Calculated properties

Mo(CH3) adsorbed on the Mo(321) surface | rev-vdW-DF2 (remark: some starts fell apart, so it may be short-lived) | shortest bond between an Mo atom of the adsorbate and an Mo atom of the surface 2.39 Å | smallest bond length between C of the adsorbate and Mo of the surface 2.33 Å | Mo–C bond length in the adsorbate 2.47 Å | longest C–H bond in the adsorbed species 1.13 Å
Mo((CH3)3CN)2(N(CH3)2) adsorbed on Mo/N-terminated β-Mo2N(001) | rev-vdW-DF2 (remark: the program warned about an electronic state) | shortest bond between an Mo atom of the adsorbate and an Mo atom of the surface 2.68 Å | smallest bond length between N of the adsorbate and Mo of the surface 2.04 Å | maximum C-C bond length within the adsorbate 1.54 Å | longest Mo–N bond in the adsorbed species 2.15 Å | longest C–N bond in the adsorbed species 1.47 Å